DFT results

r2SCAN + T-matrix and Boltzmann transport run on GaP, Sb_P center, uncharged defects, concentration 1×10^20 cm^-3 (remark: this method missed its lab check) finished: average phonon-defect scattering rate at 0.5 THz = 0.017 ns⁻¹, average phonon-defect scattering rate at 1 THz = 0.37 ns⁻¹, average phonon-defect scattering rate at 1.5 THz = 3.4 ns⁻¹, average phonon-defect scattering rate at 2 THz = 47 ns⁻¹, average phonon-defect scattering rate at 3 THz = 52 ns⁻¹
HSE06 (partly with r2SCAN force constants) + T-matrix and Boltzmann transport run on alpha-Al2O3 [R-3c], Nb on Al's site, charge -1, 3 unpaired electrons, no free-carrier scattering, 1e20 defects/cm³ (remark: the same calculation in r2SCAN missed its lab check on dopants that give free carriers; the defect's scattering is probably a little low; leaves out scattering by the defect's spin or reorientation) finished: average phonon-defect scattering rate at 2 THz = 1.4 ns⁻¹, average phonon-defect scattering rate at 3 THz = 9.9 ns⁻¹, average phonon-defect scattering rate at 4 THz = 63 ns⁻¹, average phonon-defect scattering rate at 6 THz = 220 ns⁻¹, average phonon-defect scattering rate at 8 THz = 150 ns⁻¹, average phonon-defect scattering rate at 12 THz = 160 ns⁻¹
r2SCAN + T-matrix and Boltzmann transport run on 4H-SiC [P6₃mc, #186], Pt_Si center, polytype 4H, Si h-site, defect charge -1, spin 2S = 3, no carrier-phonon scattering, N_def = 1×10²⁰ cm⁻³ (remark: this method missed its lab check on dopants that give free carriers; the defect's scattering is probably a little low; leaves out scattering by the defect's spin or reorientation) finished: average phonon-defect scattering rate at 2 THz = 8.8 ns⁻¹, average phonon-defect scattering rate at 3 THz = 1100 ns⁻¹, average phonon-defect scattering rate at 4 THz = 90 ns⁻¹, average phonon-defect scattering rate at 6 THz = 42 ns⁻¹, average phonon-defect scattering rate at 8 THz = 73 ns⁻¹, average phonon-defect scattering rate at 12 THz = 100 ns⁻¹
HSE06 (partly with r2SCAN force constants) + T-matrix and Boltzmann transport run on GaSb, Al_Ga center, uncharged defects, concentration 1×10^20 cm^-3 (remark: the same calculation in r2SCAN missed its lab check) finished: average phonon-defect scattering rate at 0.5 THz = 0.0067 ns⁻¹, average phonon-defect scattering rate at 1 THz = 0.13 ns⁻¹, average phonon-defect scattering rate at 1.5 THz = 1.8 ns⁻¹, average phonon-defect scattering rate at 2 THz = 11 ns⁻¹, average phonon-defect scattering rate at 3 THz = 7.3 ns⁻¹
r2SCAN + T-matrix and Boltzmann transport run on C [Fd-3m, #227], Feᵢ center, 1×10^20 uncharged defects per cm³, each with 2 unpaired electrons (remark: this method missed its lab check; leaves out scattering by the defect's spin or reorientation) finished: average phonon-defect scattering rate at 4 THz = 3.6 ns⁻¹, average phonon-defect scattering rate at 6 THz = 45 ns⁻¹, average phonon-defect scattering rate at 8 THz = 500 ns⁻¹, average phonon-defect scattering rate at 12 THz = 180 ns⁻¹, average phonon-defect scattering rate at 16 THz = 220 ns⁻¹, average phonon-defect scattering rate at 24 THz = 210 ns⁻¹
PBEsol (partly with r2SCAN force constants) + T-matrix and Boltzmann transport run on wurtzite ZnO [P63mc], Ni on Zn's site, charge +1, 3 unpaired electrons, no free-carrier scattering, 1e20 defects/cm³ (remark: the same calculation in r2SCAN missed its lab check on dopants that give free carriers; the defect's scattering is probably a little low; leaves out scattering by the defect's spin or reorientation) finished: average phonon-defect scattering rate at 1.5 THz = 0.34 ns⁻¹, average phonon-defect scattering rate at 2 THz = 1.1 ns⁻¹, average phonon-defect scattering rate at 3 THz = 13 ns⁻¹, average phonon-defect scattering rate at 4 THz = 16 ns⁻¹
HSE06 (partly with r2SCAN force constants) + T-matrix and Boltzmann transport run on Si, Ptᵢ center, uncharged defects, concentration 1×10^20 cm^-3 (remark: the same calculation in r2SCAN missed its lab check; from a small supercell, whose images affect the defect strongly; rough, as an atom is too loosely held to be harmonic) finished: average phonon-defect scattering rate at 1 THz = 1.5 ns⁻¹, average phonon-defect scattering rate at 1.5 THz = 23 ns⁻¹, average phonon-defect scattering rate at 2 THz = 620 ns⁻¹, average phonon-defect scattering rate at 3 THz = 51 ns⁻¹, average phonon-defect scattering rate at 4 THz = 100 ns⁻¹, average phonon-defect scattering rate at 6 THz = 130 ns⁻¹
PBEsol (partly with r2SCAN force constants) + T-matrix and Boltzmann transport run on MgO, Sn_Mg center, uncharged defects, concentration 1×10^20 cm^-3 (remark: the same calculation in r2SCAN missed its lab check) finished: average phonon-defect scattering rate at 2 THz = 2.8 ns⁻¹, average phonon-defect scattering rate at 3 THz = 54 ns⁻¹, average phonon-defect scattering rate at 4 THz = 360 ns⁻¹, average phonon-defect scattering rate at 6 THz = 110 ns⁻¹, average phonon-defect scattering rate at 8 THz = 130 ns⁻¹, average phonon-defect scattering rate at 12 THz = 180 ns⁻¹
HSE06 (partly with r2SCAN force constants) + T-matrix and Boltzmann transport run on zinc-blende AlAs [F-43m], interstitial Si, charge +2, no free-carrier scattering, 1e20 defects/cm³ (remark: the same calculation in r2SCAN missed its lab check on dopants that give free carriers; the defect's scattering is probably a little low) finished: average phonon-defect scattering rate at 0.5 THz = 0.047 ns⁻¹, average phonon-defect scattering rate at 1 THz = 1.9 ns⁻¹, average phonon-defect scattering rate at 1.5 THz = 190 ns⁻¹, average phonon-defect scattering rate at 2 THz = 79 ns⁻¹, average phonon-defect scattering rate at 3 THz = 87 ns⁻¹, average phonon-defect scattering rate at 4 THz = 95 ns⁻¹
PBEsol (partly with r2SCAN force constants) + T-matrix and Boltzmann transport run on InP, Oᵢ center, uncharged defects, concentration 1×10^20 cm^-3 (remark: the same calculation in r2SCAN missed its lab check; rough, as an atom is too loosely held to be harmonic) finished: average phonon-defect scattering rate at 0.5 THz = 0.069 ns⁻¹, average phonon-defect scattering rate at 1 THz = 14 ns⁻¹, average phonon-defect scattering rate at 1.5 THz = 40 ns⁻¹, average phonon-defect scattering rate at 2 THz = 42 ns⁻¹, average phonon-defect scattering rate at 3 THz = 6.9 ns⁻¹
PBEsol (partly with r2SCAN force constants) + T-matrix and Boltzmann transport run on BN [F-43m, #216], Ni_B center, 1×10^20 uncharged defects per cm³, each with 3 unpaired electrons (remark: the same calculation in r2SCAN missed its lab check; leaves out scattering by the defect's spin or reorientation; from a small supercell, whose images affect the defect strongly) finished: average phonon-defect scattering rate at 3 THz = 0.61 ns⁻¹, average phonon-defect scattering rate at 4 THz = 2.9 ns⁻¹, average phonon-defect scattering rate at 6 THz = 110 ns⁻¹, average phonon-defect scattering rate at 8 THz = 280 ns⁻¹, average phonon-defect scattering rate at 12 THz = 65 ns⁻¹, average phonon-defect scattering rate at 16 THz = 96 ns⁻¹
PBEsol (partly with r2SCAN force constants) + T-matrix and Boltzmann transport run on α-BeO, F_O center, 1E20 defects/cc, defect charge +1, free-carrier scattering off (remark: the same calculation in r2SCAN missed its lab check on dopants that give free carriers; the defect's scattering is probably a little low) finished: average phonon-defect scattering rate at 3 THz = 0.23 ns⁻¹, average phonon-defect scattering rate at 4 THz = 0.78 ns⁻¹, average phonon-defect scattering rate at 6 THz = 7.5 ns⁻¹, average phonon-defect scattering rate at 8 THz = 53 ns⁻¹, average phonon-defect scattering rate at 12 THz = 56 ns⁻¹, average phonon-defect scattering rate at 16 THz = 44 ns⁻¹
HSE06 (partly with r2SCAN force constants) + T-matrix and Boltzmann transport run on Ge, Alᵢ center, 1E20 defects/cc, defect charge +1, free-carrier scattering off (remark: the same calculation in r2SCAN missed its lab check on dopants that give free carriers; from a small supercell, whose images affect the defect strongly) finished: average phonon-defect scattering rate at 0.5 THz = 0.020 ns⁻¹, average phonon-defect scattering rate at 1 THz = 0.35 ns⁻¹, average phonon-defect scattering rate at 1.5 THz = 3.6 ns⁻¹, average phonon-defect scattering rate at 2 THz = 57 ns⁻¹, average phonon-defect scattering rate at 3 THz = 42 ns⁻¹, average phonon-defect scattering rate at 4 THz = 120 ns⁻¹
HSE06 (partly with r2SCAN force constants) + T-matrix and Boltzmann transport run on ZnInGaO₄ [R3m, #160], Ta_In center, ordered structure, +2 charge state, defect concentration 1×10²⁰ cm⁻³, electron-phonon scattering neglected (remark: the same calculation in r2SCAN missed its lab check on dopants that give free carriers; the defect's scattering is probably a little low; the real, disordered material conducts heat much less well) finished: average phonon-defect scattering rate at 0.5 THz = 0.020 ns⁻¹, average phonon-defect scattering rate at 1 THz = 0.31 ns⁻¹, average phonon-defect scattering rate at 1.5 THz = 2.7 ns⁻¹, average phonon-defect scattering rate at 2 THz = 45 ns⁻¹, average phonon-defect scattering rate at 3 THz = 77 ns⁻¹, average phonon-defect scattering rate at 4 THz = 80 ns⁻¹
HSE06 (partly with r2SCAN force constants) + T-matrix and Boltzmann transport run on zinc-blende GeSi [F-43m], Pb on Si's site, ordered model, neutral, 1e20 defects/cm³ (remark: the same calculation in r2SCAN missed its lab check; the real, disordered material conducts heat much less well) finished: average phonon-defect scattering rate at 0.5 THz = 0.069 ns⁻¹, average phonon-defect scattering rate at 1 THz = 2.1 ns⁻¹, average phonon-defect scattering rate at 1.5 THz = 98 ns⁻¹, average phonon-defect scattering rate at 2 THz = 110 ns⁻¹, average phonon-defect scattering rate at 3 THz = 52 ns⁻¹, average phonon-defect scattering rate at 4 THz = 54 ns⁻¹
HSE06 (partly with r2SCAN force constants) + T-matrix and Boltzmann transport run on AlN, Si_Al center, 1E20 defects/cc, defect charge +1, free-carrier scattering off (remark: the same calculation in r2SCAN missed its lab check on dopants that give free carriers; the defect's scattering is probably a little low) finished: average phonon-defect scattering rate at 2 THz = 0.023 ns⁻¹, average phonon-defect scattering rate at 3 THz = 0.14 ns⁻¹, average phonon-defect scattering rate at 4 THz = 0.50 ns⁻¹, average phonon-defect scattering rate at 6 THz = 3.7 ns⁻¹, average phonon-defect scattering rate at 8 THz = 22 ns⁻¹, average phonon-defect scattering rate at 12 THz = 21 ns⁻¹
HSE06 (partly with r2SCAN force constants) + T-matrix and Boltzmann transport run on β-Si₃N₄ [P6₃/m, #176], Mgᵢ center, 1E20 defects/cc, defect charge +2, free-carrier scattering off (remark: the same calculation in r2SCAN missed its lab check on dopants that give free carriers; the defect's scattering is probably a little low; this method makes the pure crystal's conductivity far too high; rough, as an atom is too loosely held to be harmonic) finished: average phonon-defect scattering rate at 2 THz = 0.60 ns⁻¹, average phonon-defect scattering rate at 3 THz = 65 ns⁻¹, average phonon-defect scattering rate at 4 THz = 6.6 ns⁻¹, average phonon-defect scattering rate at 6 THz = 35 ns⁻¹, average phonon-defect scattering rate at 8 THz = 68 ns⁻¹, average phonon-defect scattering rate at 12 THz = 36 ns⁻¹
PBEsol (partly with r2SCAN force constants) + T-matrix and Boltzmann transport run on bixbyite In₂O₃ [Ia-3, #206], Ti_In center, C2 site of the In sublattice, net charge +1, 1x10^20 defects per cm^3, ignoring scattering by free electrons and holes (remark: the same calculation in r2SCAN missed its lab check on dopants that give free carriers; the defect's scattering is probably a little low) finished: average phonon-defect scattering rate at 0.5 THz = 0.016 ns⁻¹, average phonon-defect scattering rate at 1 THz = 0.26 ns⁻¹, average phonon-defect scattering rate at 1.5 THz = 1.3 ns⁻¹, average phonon-defect scattering rate at 2 THz = 4.4 ns⁻¹, average phonon-defect scattering rate at 3 THz = 26 ns⁻¹, average phonon-defect scattering rate at 4 THz = 43 ns⁻¹
r2SCAN + T-matrix and Boltzmann transport run on InAs, Ga_In center, uncharged defects, concentration 1×10^20 cm^-3 (remark: this method missed its lab check; the host's gap nearly or wholly closes in this functional) finished: average phonon-defect scattering rate at 0.5 THz = 0.023 ns⁻¹, average phonon-defect scattering rate at 1 THz = 0.78 ns⁻¹, average phonon-defect scattering rate at 1.5 THz = 12 ns⁻¹, average phonon-defect scattering rate at 2 THz = 41 ns⁻¹
PBEsol (partly with r2SCAN force constants) + T-matrix and Boltzmann transport run on GaAs, P_Ga center, 1E20 defects/cc, defect charge +2, free-carrier scattering off (remark: the same calculation in r2SCAN missed its lab check on dopants that give free carriers; the defect's scattering is probably a little low) finished: average phonon-defect scattering rate at 0.5 THz = 0.0085 ns⁻¹, average phonon-defect scattering rate at 1 THz = 0.16 ns⁻¹, average phonon-defect scattering rate at 1.5 THz = 2.4 ns⁻¹, average phonon-defect scattering rate at 2 THz = 30 ns⁻¹, average phonon-defect scattering rate at 3 THz = 59 ns⁻¹, average phonon-defect scattering rate at 4 THz = 4.2 ns⁻¹
r2SCAN + T-matrix and Boltzmann transport run on rutile SnO2 [P42/mnm], Sb on Sn's site, charge +1, no free-carrier scattering, 1e20 defects/cm³ (remark: this method missed its lab check on dopants that give free carriers; the defect's scattering is probably a little low) finished: average phonon-defect scattering rate at 1.5 THz = 0.054 ns⁻¹, average phonon-defect scattering rate at 2 THz = 0.20 ns⁻¹, average phonon-defect scattering rate at 3 THz = 2.6 ns⁻¹, average phonon-defect scattering rate at 4 THz = 7.4 ns⁻¹, average phonon-defect scattering rate at 6 THz = 18 ns⁻¹, average phonon-defect scattering rate at 8 THz = 48 ns⁻¹
HSE06 (partly with r2SCAN force constants) + T-matrix and Boltzmann transport run on beta-Ga₂O₃, C_O center, threefold-coordinated O site with two tetrahedral Ga neighbors, neutral charge state, C relaxed off-center, defect concentration 1×10²⁰ cm⁻³ (remark: the same calculation in r2SCAN missed its lab check; the longest shear waves are probably too slow) finished: average phonon-defect scattering rate at 1 THz = 0.20 ns⁻¹
r2SCAN + T-matrix and Boltzmann transport run on rutile GeO2 [P42/mnm], Ga on Ge's site, charge -1, no free-carrier scattering, 1e20 defects/cm³ (remark: this method missed its lab check on dopants that give free carriers; the defect's scattering is probably a little low) finished: average phonon-defect scattering rate at 1.5 THz = 0.022 ns⁻¹, average phonon-defect scattering rate at 2 THz = 0.068 ns⁻¹, average phonon-defect scattering rate at 3 THz = 0.44 ns⁻¹, average phonon-defect scattering rate at 4 THz = 3.5 ns⁻¹, average phonon-defect scattering rate at 6 THz = 16 ns⁻¹, average phonon-defect scattering rate at 8 THz = 22 ns⁻¹
HSE06 (partly with r2SCAN force constants) + T-matrix and Boltzmann transport run on cubic BAs, Fe_B center, uncharged, spin moment 1 μB per defect, 1e20 defects per cm³ (remark: the same calculation in r2SCAN missed its lab check; leaves out scattering by the defect's spin or reorientation; rough, as its spin state depends on the k-points) finished: average phonon-defect scattering rate at 1.5 THz = 930 ns⁻¹, average phonon-defect scattering rate at 2 THz = 170 ns⁻¹, average phonon-defect scattering rate at 3 THz = 57 ns⁻¹, average phonon-defect scattering rate at 4 THz = 160 ns⁻¹, average phonon-defect scattering rate at 6 THz = 86 ns⁻¹, average phonon-defect scattering rate at 8 THz = 76 ns⁻¹